Relaxed structures from a DFT study of interstitial O near the interface of SiO2 on the polar faces of Al0.25Ga0.75N

They can include metastable forms and reference structures, such as a clean host or a free molecule. Learned potentials proposed many of the starting structures, and made any amorphous part.

A periodic cell (Al20Ga59H6N75O74Si33, charge -2), relaxed in r2SCAN:
267
Lattice="11.4786 0 0 -0.4415 11.4701 0 0.8757 -0.6175 24.9292" pbc="T T T"
N 2.318 8.779 0.47
N 4.667 11.006 0.587
N 9.413 4.09 0.743
N 6.298 4.867 0.727
N 5.472 7.876 0.676
N 3.335 5.67 0.767
N 0.176 6.398 0.768
N 1.91 0.357 0.897
N 7.252 1.86 0.885
N 1.052 3.344 0.895
N 10.804 9.518 0.937
N 7.801 10.296 0.875
N 10.403 1.056 1.002
N 4.171 2.653 0.975
Ga 8.114 5.473 1.234
Ga 4.128 9.233 1.215
Ga 3.784 0.803 1.313
Ga 1.94 6.965 1.304
Al 1.087 10.015 1.339
Ga 6.828 0.053 1.373
Ga 9.049 2.354 1.422
Ga 11.143 4.651 1.384
Al 5.081 6.128 1.397
Ga 10.357 7.682 1.438
Al 0.616 1.602 1.493
Ga 5.963 3.162 1.513
Ga 2.811 3.924 1.451
Ga 7.211 8.531 1.453
Al 9.509 10.789 1.499
N 8.548 7.278 1.624
N 4.104 9.198 3.239
N 6.792 0.09 3.331
N 3.757 0.821 3.302
N 11.201 4.651 3.345
N 5.044 6.189 3.312
N 2.03 6.97 3.302
N 1.144 9.97 3.257
N 0.659 1.604 3.363
N 9.008 2.351 3.392
N 5.919 3.176 3.436
N 2.836 3.958 3.394
N 8.039 5.316 3.389
N 10.458 7.718 3.431
N 7.06 8.573 3.432
N 9.465 10.747 3.38
Ga 8.53 7.199 3.661
Ga 1.989 0.301 3.903
Al 3.307 5.711 3.928
Al 5.409 7.97 3.934
Al 2.401 8.726 3.911
Ga 4.602 10.984 3.925
Ga 10.347 1.082 3.955
Ga 7.234 1.864 3.985
Ga 4.15 2.616 3.955
Ga 1.054 3.399 3.971
Ga 9.409 4.165 3.972
Al 6.349 4.937 3.973
Ga 0.238 6.426 3.962
Ga 10.834 9.491 3.954
Ga 7.665 10.278 3.993
N 3.253 5.727 5.846
N 8.538 7.232 5.835
N 1.967 0.318 5.86
N 10.343 1.091 5.907
N 7.207 1.821 5.938
N 4.136 2.621 5.913
N 1.021 3.412 5.914
N 9.476 4.178 5.939
N 6.321 4.945 5.879
N 0.229 6.406 5.942
N 5.403 7.996 5.851
N 2.423 8.714 5.856
N 10.805 9.516 5.904
N 4.619 10.983 5.915
N 7.644 10.312 5.956
Ga 10.301 7.711 6.433
Al 6.779 0.075 6.515
Ga 3.724 0.818 6.495
Ga 0.639 1.596 6.491
Ga 9 2.375 6.478
Ga 5.916 3.164 6.513
Ga 2.803 3.931 6.467
Al 11.209 4.661 6.491
Ga 8.106 5.466 6.486
Ga 5.023 6.22 6.537
Al 1.955 6.956 6.46
Ga 7.206 8.471 6.474
Al 4.156 9.237 6.488
Ga 1.086 10.014 6.492
Ga 9.451 10.769 6.494
N 6.77 0.098 8.42
N 0.667 1.559 8.447
N 8.988 2.362 8.409
N 2.826 3.901 8.415
N 11.206 4.641 8.381
N 1.956 6.947 8.37
N 10.292 7.754 8.42
N 4.194 9.225 8.409
N 9.453 10.759 8.442
N 3.686 0.872 8.463
N 5.879 3.208 8.48
N 8.049 5.431 8.486
N 5.072 6.232 8.542
N 7.147 8.466 8.484
N 1.095 10.084 8.466
Ga 0.129 6.449 8.936
Ga 2.401 8.747 8.942
Ga 10.328 1.097 8.994
Ga 7.221 1.896 9.045
Al 4.13 2.66 8.956
Ga 9.424 4.152 9.014
Ga 3.292 5.662 9.049
Ga 7.664 10.261 9.008
Ga 4.573 11.037 9.048
Al 1.973 0.36 9.075
Ga 1.052 3.37 9.056
Al 6.338 4.939 9.137
Ga 8.53 7.228 9.101
Ga 10.799 9.513 9.068
Al 5.445 7.996 9.161
N 4.087 2.719 10.794
N 10.312 1.12 10.909
N 9.441 4.09 10.934
N 0.164 6.479 10.871
N 2.376 8.675 10.885
N 7.699 10.28 10.945
N 1.997 0.39 11.03
N 7.261 1.908 11.008
N 1.003 3.294 11.011
N 3.208 5.706 11.038
N 4.546 11.022 11.04
N 6.315 4.924 11.115
N 8.549 7.237 11.066
N 10.847 9.57 11.081
Al 1.885 6.941 11.177
N 5.358 8.074 11.171
Ga 6.804 0.104 11.545
Ga 3.81 0.994 11.541
Ga 11.206 4.664 11.504
Ga 9.45 10.819 11.481
Al 0.557 1.532 11.601
Al 9.026 2.367 11.58
Ga 5.82 3.072 11.574
Ga 8.165 5.395 11.64
Al 3.961 9.336 11.649
Ga 1.191 10.049 11.586
Ga 2.755 3.881 11.668
Ga 10.352 7.734 11.736
Ga 7.235 8.531 11.713
Ga 4.972 6.211 11.797
O 5.009 1.919 13.031
O 2.645 9.842 13.088
O 11.704 0.958 13.228
H 2.804 3.779 13.188
H 10.587 7.869 13.243
O 6.958 -0.054 13.322
O 9.3 2.126 13.276
O 11.378 5.127 13.252
O 8.667 5.176 13.362
O 7.523 8.917 13.493
O 4.907 6.058 13.635
O 9.079 11.035 13.858
Si 10.279 1.075 13.998
Si 7.502 10.414 14.083
Si 10.063 5.24 14.154
O 3.111 7.714 14.522
Si 5.151 2.259 14.625
Si 2.969 9.319 14.627
O 6.327 3.413 14.673
O 4.415 9.983 14.845
Si 4.006 6.404 14.919
O 3.693 2.734 15.15
O 10.026 6.613 15.057
O 10.148 4.066 15.25
O 2.908 5.246 15.253
O 10.586 1.495 15.533
O 5.549 1.004 15.555
O 6.875 10.473 15.596
O 1.112 3.238 15.724
O 7.62 5.73 15.727
Si 2.645 3.755 15.835
O 1.916 9.672 15.793
Si 5.319 10.896 15.834
Si 7.028 4.198 15.923
Si 11.018 2.989 16.039
Si 8.864 6.757 16.147
O 4.866 6.727 16.293
O 8.644 8.361 16.456
O 10.952 9.703 16.567
O 8.056 3.192 16.658
O 5.786 4.388 16.955
Si 0.99 9.443 17.118
Si 9.498 9.492 17.273
O 4.744 10.542 17.298
O 2.94 3.772 17.404
O 8.664 10.868 17.523
O 10.523 3.119 17.592
Si 5.453 5.855 17.555
O 9.36 6.169 17.567
O 1.158 7.943 17.753
Si 8.942 3.091 18.022
O 6.799 6.386 18.307
O 1.411 10.536 18.258
O 4.327 5.663 18.685
Si 8.429 0.113 18.84
O 8.653 1.698 18.758
Si 3.096 4.607 18.758
Si 8.295 5.888 18.757
O 9.909 9.067 18.784
Si 4.88 10.979 18.856
O 6.88 -0.188 19.018
O 8.446 4.288 19.017
O 1.787 5.546 18.958
O 4.512 0.902 19.086
Si 1.368 7.104 19.157
Si 1.694 -0.353 19.786
O 3.428 3.441 19.819
O 4.407 9.716 19.77
O 2.134 1.192 19.947
O 8.726 6.807 19.981
O 11.458 7.047 19.979
O 2.553 7.837 19.964
Si 3.621 1.853 20.084
Si 9.928 9.98 20.146
O 8.658 10.952 20.167
O 11.195 10.96 20.213
Si 3.244 9.088 20.73
Si 10.07 7.264 20.762
O 2.138 10.27 20.832
O 9.932 8.815 21.247
O 4.375 1.823 21.498
O 5.789 -0.357 22.096
O 9.994 6.367 22.077
O 3.622 8.58 22.225
Si 5.241 1.055 22.619
O 8.678 3.679 23.048
O 6.228 8.554 23.132
O 11.541 4.143 23.198
O 7.388 6.182 23.221
O 5.327 4.08 23.279
O 1.555 7.233 23.264
O 6.415 1.81 23.419
O 2.756 4.678 23.414
Si 9.013 6.474 23.354
O 1.544 0.792 23.529
O 10.253 1.9 23.541
Ga 6.101 10.295 23.524
O 7.879 10.655 23.454
O 4.719 6.542 23.557
Si 2.696 8.3 23.575
O 4.115 0.574 23.738
Ga 7.024 3.611 23.709
Ga 1.137 5.489 23.735
O 2.024 9.79 23.685
O 10.416 10.237 23.688
Si 10.148 3.534 23.798
Si 6.209 7.155 23.823
O 9.003 8.038 23.816
Ga 11.271 0.528 23.948
Si 4.219 5.019 23.896
Si 8.965 9.65 24.04
Si 2.711 -0.132 24.069
O 9.704 5.471 24.364
H 8.122 1.253 24.788
H 1.933 2.723 24.798
H 11.602 8.944 24.845
H 5.145 2.082 24.889

A periodic cell (Al20Ga59H6N75O74Si33), relaxed in r2SCAN:
267
Lattice="11.4786 0 0 -0.4415 11.4701 0 0.8757 -0.6175 24.9292" pbc="T T T"
N 2.32 8.852 0.436
N 8.505 7.18 0.484
N 3.343 5.803 0.598
N 9.43 4.16 0.663
N 6.272 4.895 0.696
N 0.19 6.458 0.68
N 7.244 1.9 0.829
N 1.07 3.429 0.824
N 5.476 8.064 0.823
N 10.765 9.582 0.847
N 7.795 10.389 0.795
N 1.927 0.448 0.853
N 10.426 1.156 0.913
N 4.136 2.716 0.896
N 4.578 11.112 0.91
Ga 8.053 5.406 1.243
Ga 1.953 7.062 1.237
Ga 10.323 7.723 1.223
Ga 11.177 4.715 1.326
Al 5.059 6.211 1.275
Ga 7.289 8.577 1.344
Ga 4.073 9.389 1.296
Al 1.073 10.098 1.275
Ga 6.748 0.094 1.357
Ga 3.758 0.888 1.406
Al 0.643 1.685 1.448
Ga 9.03 2.393 1.378
Ga 2.832 4.038 1.354
Al 9.504 10.89 1.426
Ga 5.919 3.171 1.466
N 8.06 5.473 3.228
N 5.041 6.265 3.209
N 1.991 7.045 3.232
N 10.299 7.743 3.203
N 1.12 10.017 3.199
N 6.822 0.124 3.336
N 0.646 1.679 3.313
N 8.993 2.431 3.327
N 2.836 4.054 3.307
N 11.19 4.716 3.27
N 7.204 8.524 3.284
N 4.105 9.239 3.318
N 9.465 10.825 3.3
N 3.712 0.928 3.371
N 5.925 3.235 3.382
Ga 1.954 0.362 3.903
Ga 10.344 1.157 3.921
Ga 1.065 3.472 3.923
Ga 9.413 4.23 3.911
Al 6.337 5.008 3.887
Al 3.293 5.796 3.874
Ga 0.19 6.505 3.861
Ga 8.543 7.244 3.895
Al 5.447 8.024 3.869
Al 2.389 8.786 3.904
Ga 10.8 9.529 3.854
Ga 7.688 10.317 3.942
Ga 4.591 11.063 3.894
Ga 7.229 1.905 3.965
Ga 4.135 2.714 3.954
N 1.941 0.363 5.846
N 6.34 5.001 5.795
N 3.253 5.788 5.789
N 0.203 6.472 5.843
N 5.44 8.045 5.787
N 2.403 8.759 5.831
N 10.785 9.534 5.81
N 10.333 1.138 5.861
N 7.205 1.873 5.907
N 4.13 2.693 5.896
N 1.016 3.473 5.863
N 9.458 4.235 5.864
N 8.544 7.264 5.851
N 7.643 10.333 5.898
N 4.614 11.039 5.89
Al 11.199 4.718 6.444
Al 1.941 7.002 6.421
Al 4.157 9.282 6.436
Al 6.775 0.115 6.481
Ga 3.715 0.868 6.467
Ga 0.628 1.653 6.472
Ga 8.994 2.421 6.455
Ga 5.915 3.22 6.488
Ga 2.796 3.995 6.453
Ga 8.094 5.483 6.509
Ga 5.029 6.271 6.496
Ga 10.322 7.762 6.457
Ga 7.196 8.526 6.502
Ga 1.062 10.053 6.464
Ga 9.449 10.805 6.455
N 11.193 4.682 8.336
N 1.939 6.971 8.328
N 6.772 0.126 8.387
N 3.681 0.905 8.435
N 0.659 1.598 8.42
N 8.988 2.401 8.379
N 5.878 3.248 8.449
N 2.818 3.94 8.392
N 10.29 7.783 8.412
N 4.193 9.247 8.363
N 1.074 10.111 8.431
N 9.452 10.784 8.397
N 8.045 5.459 8.47
N 5.072 6.261 8.498
N 7.148 8.495 8.474
Al 4.125 2.694 8.935
Ga 0.127 6.474 8.947
Ga 2.394 8.776 8.905
Al 1.966 0.387 9.047
Ga 10.321 1.122 8.975
Ga 7.217 1.925 9.026
Ga 1.042 3.408 9.04
Ga 9.426 4.18 9.02
Ga 3.288 5.7 9.033
Ga 7.666 10.299 9.004
Ga 4.569 11.059 9.022
Al 6.33 4.968 9.138
Ga 8.527 7.252 9.111
Al 5.432 8.022 9.149
Ga 10.79 9.548 9.077
N 4.088 2.74 10.775
N 2.368 8.698 10.841
N 10.305 1.129 10.884
N 9.438 4.11 10.935
N 0.161 6.491 10.881
N 7.694 10.297 10.932
N 1.993 0.396 11.007
N 7.258 1.921 10.985
N 0.999 3.314 10.991
N 3.211 5.732 11.023
N 4.534 11.028 11.025
N 6.317 4.943 11.108
N 8.543 7.247 11.061
N 10.832 9.578 11.084
Al 1.885 6.966 11.172
N 5.347 8.082 11.155
Ga 6.793 0.119 11.536
Ga 3.806 1.012 11.504
Ga 11.204 4.675 11.528
Ga 9.439 10.836 11.516
Al 0.553 1.543 11.573
Al 9.023 2.375 11.566
Ga 5.82 3.089 11.571
Ga 1.182 10.053 11.576
Ga 2.754 3.902 11.656
Ga 8.165 5.409 11.671
Ga 7.221 8.545 11.697
Al 3.946 9.336 11.652
Ga 4.974 6.22 11.818
Ga 10.338 7.743 11.754
O 5.047 1.959 13.024
O 2.63 9.698 13.117
O 11.702 0.936 13.187
H 2.807 3.806 13.177
O 6.936 -0.058 13.313
O 9.306 2.121 13.261
O 11.365 5.087 13.285
H 10.541 7.842 13.271
O 8.667 5.208 13.396
O 7.499 8.911 13.476
O 4.948 6.03 13.655
O 9.068 11.022 13.786
Si 10.283 1.058 13.968
Si 7.481 10.405 14.065
Si 10.058 5.185 14.205
Si 5.165 2.239 14.634
O 3.224 7.657 14.694
Si 2.972 9.243 14.685
O 6.35 3.368 14.784
O 4.382 9.996 14.854
Si 4.11 6.323 15.001
O 3.689 2.676 15.135
O 10.063 6.504 15.19
O 10.125 3.968 15.272
O 2.976 5.188 15.3
O 10.613 1.419 15.509
O 5.56 0.983 15.558
O 6.874 10.457 15.592
O 1.125 3.208 15.74
O 1.879 9.554 15.845
Si 5.311 10.881 15.834
Si 2.668 3.699 15.857
O 7.725 5.509 15.919
Si 11.039 2.907 16.044
Si 7.09 3.998 16.089
Si 8.914 6.591 16.302
O 5.021 6.527 16.377
O 8.581 8.19 16.534
O 10.895 9.544 16.639
O 8.092 2.915 16.768
O 5.899 4.199 17.174
Si 0.95 9.365 17.173
Si 9.449 9.302 17.336
O 4.709 10.539 17.296
O 2.988 3.686 17.424
O 10.579 2.966 17.615
O 8.634 10.685 17.637
Si 5.559 5.693 17.699
O 9.439 6.109 17.762
O 1.112 7.929 17.954
Si 9.024 2.878 18.106
O 1.314 10.549 18.243
O 6.895 6.206 18.526
Si 3.098 4.529 18.778
O 4.368 5.543 18.773
Si 4.785 10.998 18.844
Si 8.376 -0.048 18.903
O 8.816 1.49 18.925
O 1.795 5.481 18.936
Si 8.408 5.704 18.947
O 9.812 8.834 18.851
O 6.807 -0.198 19.008
O 4.418 0.906 19.095
O 8.545 4.086 19.09
Si 1.394 7.006 19.288
Si 1.543 -0.425 19.786
O 4.281 9.741 19.757
O 3.288 3.372 19.88
O 2.058 1.075 20.075
O 2.637 7.676 20.079
O 10.992 10.902 20.134
Si 3.531 1.799 20.151
Si 9.86 9.759 20.18
O 8.91 6.415 20.306
O 11.573 6.855 20.262
O 8.404 10.569 20.294
Si 3.169 9.054 20.731
O 1.902 10.068 20.793
Si 10.194 7.056 21.066
O 10.013 8.661 21.318
O 4.332 1.806 21.546
O 5.997 -0.152 21.588
O 6.457 8.347 21.837
Ga 6.819 10.119 21.878
O 3.654 8.764 22.266
Si 5.379 1.018 22.509
O 10.161 6.423 22.577
Si 6.237 7.309 23.037
O 4.803 6.559 23.137
O 5.391 4.097 23.22
O 7.469 6.227 23.237
O 1.609 7.312 23.209
O 6.535 1.846 23.284
O 8.823 4.047 23.342
O 11.536 4.263 23.269
O 2.81 4.734 23.255
O 7.763 10.703 23.276
O 10.295 1.894 23.356
O 1.686 0.895 23.479
O 8.805 8.305 23.549
O 4.322 0.332 23.593
Si 2.701 8.415 23.575
O 10.365 10.377 23.602
Ga 7.066 3.638 23.689
Si 4.281 5.107 23.71
Ga 1.244 5.569 23.66
Si 8.991 6.719 23.674
O 1.937 9.854 23.711
Si 10.263 3.441 23.777
Ga 11.407 0.595 23.875
Si 2.827 -0.086 24.021
Si 8.902 9.837 23.974
O 6.263 8.18 24.442
H 8.04 1.248 24.735
H 1.957 2.783 24.728
H 5.104 2.069 24.809
H 11.596 9.062 24.756

A periodic cell (Al20Ga59H6N75O74Si33, charge +1, net moment 1 μB), relaxed in r2SCAN:
267
Lattice="11.4786 0 0 -0.4415 11.4701 0 0.8757 -0.6175 24.9292" pbc="T T T"
N 2.326 8.855 0.434
N 8.506 7.185 0.485
N 9.432 4.167 0.649
N 3.349 5.81 0.587
N 6.276 4.901 0.682
N 0.189 6.458 0.667
N 1.927 0.448 0.847
N 7.248 1.91 0.811
N 1.074 3.432 0.81
N 5.483 8.079 0.813
N 10.764 9.581 0.833
N 7.807 10.395 0.789
N 10.432 1.159 0.893
N 4.143 2.729 0.877
N 4.589 11.105 1.019
Ga 8.057 5.41 1.24
Ga 1.944 7.049 1.233
Ga 10.324 7.721 1.221
Ga 2.83 4.054 1.344
Ga 11.179 4.718 1.318
Al 5.064 6.211 1.264
Ga 7.304 8.575 1.34
Ga 4.042 9.299 1.317
Al 1.064 10.094 1.268
Ga 6.845 0.121 1.373
Ga 3.701 0.951 1.412
Al 0.639 1.694 1.44
Ga 9.047 2.405 1.365
Al 9.52 10.895 1.419
Ga 5.926 3.188 1.459
N 8.062 5.475 3.221
N 5.043 6.273 3.196
N 1.995 7.048 3.222
N 10.3 7.745 3.196
N 1.119 10.02 3.188
N 6.805 0.123 3.317
N 3.727 0.918 3.347
N 0.652 1.681 3.302
N 8.994 2.429 3.311
N 2.841 4.054 3.293
N 11.193 4.717 3.26
N 7.206 8.529 3.275
N 4.106 9.259 3.299
N 9.464 10.83 3.289
N 5.928 3.239 3.37
Ga 1.948 0.359 3.902
Ga 10.347 1.16 3.921
Ga 1.067 3.476 3.922
Ga 9.416 4.232 3.909
Al 6.34 5.015 3.886
Al 3.296 5.797 3.871
Ga 0.188 6.505 3.863
Ga 8.547 7.244 3.896
Al 5.455 8.024 3.87
Al 2.38 8.788 3.905
Ga 10.797 9.53 3.856
Ga 7.695 10.312 3.944
Ga 4.59 11.066 3.943
Ga 7.233 1.918 3.964
Ga 4.141 2.724 3.953
N 1.947 0.365 5.835
N 6.339 5.003 5.788
N 3.255 5.79 5.781
N 0.204 6.474 5.836
N 8.544 7.268 5.846
N 5.437 8.051 5.778
N 2.408 8.763 5.821
N 10.786 9.537 5.804
N 10.335 1.14 5.854
N 7.205 1.871 5.896
N 4.131 2.69 5.884
N 1.018 3.475 5.855
N 9.459 4.236 5.856
N 7.641 10.339 5.888
N 4.615 11.041 5.897
Al 11.2 4.72 6.446
Al 1.942 7.003 6.421
Al 6.78 0.119 6.495
Ga 3.712 0.875 6.483
Ga 0.63 1.656 6.475
Ga 8.997 2.423 6.458
Ga 5.915 3.222 6.49
Ga 2.796 3.998 6.455
Ga 8.095 5.485 6.511
Ga 5.029 6.272 6.5
Ga 10.323 7.765 6.462
Ga 7.196 8.528 6.505
Al 4.156 9.279 6.452
Ga 1.063 10.056 6.469
Ga 9.451 10.809 6.459
N 11.194 4.684 8.332
N 1.94 6.974 8.321
N 6.772 0.128 8.39
N 3.682 0.907 8.436
N 0.66 1.598 8.416
N 8.987 2.401 8.376
N 5.878 3.248 8.444
N 2.82 3.941 8.387
N 10.291 7.785 8.411
N 4.192 9.249 8.367
N 1.076 10.113 8.429
N 9.452 10.785 8.394
N 8.045 5.46 8.466
N 5.072 6.263 8.494
N 7.147 8.498 8.47
Al 4.125 2.697 8.942
Ga 2.392 8.775 8.916
Ga 10.321 1.122 8.981
Ga 7.218 1.927 9.034
Ga 1.042 3.409 9.043
Ga 9.427 4.182 9.022
Ga 3.286 5.703 9.038
Ga 0.13 6.475 8.951
Ga 7.668 10.3 9.014
Ga 4.569 11.06 9.036
Al 1.967 0.388 9.057
Al 6.33 4.97 9.14
Ga 8.528 7.254 9.114
Ga 10.79 9.551 9.086
Al 5.432 8.023 9.157
N 4.088 2.743 10.777
N 2.367 8.698 10.847
N 10.304 1.129 10.885
N 9.438 4.111 10.933
N 0.161 6.492 10.882
N 7.695 10.298 10.935
N 1.997 0.398 11.011
N 7.256 1.923 10.988
N 0.998 3.315 10.989
N 3.209 5.734 11.022
N 4.533 11.03 11.028
N 6.317 4.944 11.106
N 8.542 7.248 11.061
N 10.832 9.582 11.087
Al 1.883 6.966 11.19
N 5.347 8.082 11.157
Ga 6.794 0.12 11.541
Ga 3.809 1.018 11.521
Ga 11.203 4.675 11.531
Ga 9.439 10.838 11.535
Al 0.553 1.543 11.577
Al 9.024 2.377 11.57
Ga 5.819 3.092 11.577
Ga 1.183 10.056 11.587
Ga 2.753 3.904 11.661
Ga 8.165 5.409 11.674
Ga 7.221 8.545 11.701
Al 3.945 9.338 11.66
Ga 4.973 6.219 11.824
Ga 10.337 7.745 11.758
O 5.036 1.952 13.022
O 2.631 9.701 13.12
O 11.701 0.932 13.188
H 2.803 3.808 13.181
O 6.931 -0.062 13.317
O 9.307 2.121 13.263
O 11.366 5.085 13.287
H 10.541 7.843 13.274
O 8.669 5.202 13.396
O 7.498 8.909 13.479
O 4.941 6.014 13.656
O 9.067 11.02 13.774
Si 10.283 1.058 13.97
Si 7.479 10.402 14.068
Si 10.058 5.179 14.209
Si 5.156 2.233 14.635
O 3.215 7.644 14.677
Si 2.971 9.23 14.686
O 6.346 3.358 14.78
O 4.386 9.973 14.861
Si 4.104 6.313 15.003
O 3.683 2.672 15.139
O 10.06 6.498 15.193
O 10.124 3.961 15.274
O 2.973 5.18 15.319
O 10.609 1.413 15.513
O 5.55 0.973 15.552
O 6.876 10.457 15.596
O 1.121 3.201 15.752
O 1.88 9.538 15.848
Si 5.309 10.874 15.832
Si 2.665 3.689 15.872
O 7.721 5.5 15.917
Si 11.035 2.901 16.05
Si 7.083 3.99 16.086
Si 8.908 6.582 16.302
O 5.014 6.528 16.377
O 8.574 8.182 16.535
O 10.893 9.528 16.645
O 8.083 2.907 16.771
O 5.89 4.196 17.168
Si 0.95 9.348 17.174
Si 9.446 9.288 17.336
O 4.704 10.546 17.298
O 2.983 3.666 17.441
O 10.571 2.957 17.62
O 8.639 10.676 17.647
Si 5.552 5.689 17.696
O 9.432 6.103 17.764
O 1.111 7.913 17.957
Si 9.016 2.874 18.106
O 1.311 10.532 18.247
O 6.888 6.201 18.527
Si 3.101 4.515 18.79
O 4.365 5.536 18.775
Si 4.781 10.996 18.844
Si 8.37 -0.051 18.896
O 8.807 1.485 18.931
Si 8.399 5.695 18.946
O 9.8 8.82 18.856
O 6.807 -0.22 19.018
O 1.796 5.465 18.958
O 4.427 0.907 19.122
O 8.536 4.078 19.094
Si 1.392 6.992 19.291
Si 1.534 -0.431 19.782
O 4.276 9.741 19.758
O 3.306 3.366 19.904
O 2.045 1.073 20.066
O 2.628 7.673 20.089
O 10.982 10.895 20.136
Si 3.519 1.788 20.166
Si 9.859 9.745 20.179
O 8.901 6.403 20.311
O 11.57 6.847 20.268
O 8.393 10.559 20.309
Si 3.16 9.056 20.723
O 1.896 10.072 20.801
Si 10.186 7.045 21.06
O 10.002 8.651 21.323
O 6.026 -0.14 21.583
O 4.276 1.756 21.594
O 6.472 8.376 21.835
Ga 6.884 10.147 21.799
O 3.654 8.775 22.262
Si 5.382 1 22.511
O 10.155 6.422 22.581
Si 6.237 7.349 23.034
O 5.401 4.128 23.19
O 2.817 4.748 23.244
O 4.803 6.595 23.154
O 1.606 7.313 23.211
O 6.51 1.852 23.306
O 10.296 1.896 23.35
O 8.821 4.053 23.328
O 11.541 4.259 23.254
O 7.456 6.257 23.262
O 7.726 10.696 23.297
O 1.713 0.893 23.465
O 4.376 0.259 23.638
Ga 1.243 5.567 23.642
O 8.809 8.315 23.562
Si 2.703 8.411 23.558
O 10.357 10.395 23.576
Ga 7.064 3.652 23.67
Si 4.287 5.126 23.693
Si 8.99 6.728 23.674
O 1.932 9.844 23.724
Ga 11.423 0.604 23.849
Si 10.263 3.447 23.76
Si 2.84 -0.099 24.01
Si 8.901 9.851 23.96
O 6.244 8.234 24.449
H 8.048 1.259 24.716
H 1.961 2.79 24.714
H 11.596 9.054 24.741
H 5.124 2.088 24.79
